Q: What does HSE06 give for FeCaSi2O6 (space group C2/c) (spins alternating (001) planes)?
A: The magnetic moment is 0.00 μB/atom.

Task: estimate the optB86b-vdW result for hexagonal close-packed Os.
Answer: bulk modulus 421 GPa
In the lab, it shows a bulk modulus of 395 GPa (quasi-hydrostatic, helium pressure medium, high-pressure compression).

Task: estimate the PET-OMAD-S (machine-learned potential) result for Al4P2AsSb (space group P-42m).
Answer: bulk modulus 69 GPa

Task: estimate the PBE result for Ni2W (space group I4/mmm) (remark: without LO-TO splitting).
Answer: highest zone-center phonon 251 cm-1

Task: estimate the PBEsol result for wurtzite MgO (space group P63mc).
Answer: calculated smallest direct gap 3.367 eV
As measured, MgO (rock-salt, Fm-3m) has a band gap of 7.8 eV (approximate).

Task: estimate the PBE result for Ag2TaTi (space group P4/mmm).
Answer: volume 17.4 Å³/atom

Task: estimate the PBEsol result for SnZrPb2O6 (space group P4mm) (-0.75% biaxial strain in the (100) plane).
Answer: electron effective mass 0.35 m_e

Q: What does PBE give for B2 PtSc (space group Pm-3m)?
A: The shear modulus (Hill average) is 43.67 GPa, the Young's modulus (Hill average) is 118.3 GPa, the elastic constant C11 is 179.6 GPa, the elastic constant C12 is 113.8 GPa, the elastic constant C44 is 52.77 GPa and the Poisson's ratio (Hill average) is 0.355.

Task: estimate the PBEsol result for PdSiC (space group F-43m).
Answer: calculated band gap 0.00 eV

Q: What does PET-MAD-S 1.6 (machine-learned potential) give for SnCu4P4 (space group P-43m)?
A: The lowest optical phonon at the zone centre (negative if imaginary) is 56.81 cm⁻¹.

Q: What does PBE+D3 give for AlBNP (space group P-6m2) (+1% biaxial strain in the (0001) plane)?
A: The volume is 15.2 Å³/atom.

Q: What does WC give for Fe2CoCu (space group Pmmm)?
A: The magnetic moment is 1.54 μB/atom.